Simulation summary

Q: What does r²SCAN give for interstitial F next to interstitial H in monoclinic HfO2 (P21/c) (charge 0) (remark: such values missed their lab check)?
A: The initial-state O 1s BE shift vs. pristine bulk (one atom, 3.5 Å from defect center) is 0.05 eV, the initial-state O 1s BE shift vs. pristine bulk (one atom, 4.0 Å from defect center) is -0.12 eV, the initial-state O 1s BE shift vs. pristine bulk (one atom, 4.3 Å from defect center) is 0.20 eV and the initial-state O 1s BE shift vs. pristine bulk (one atom, 5.5 Å from defect center) is -0.18 eV.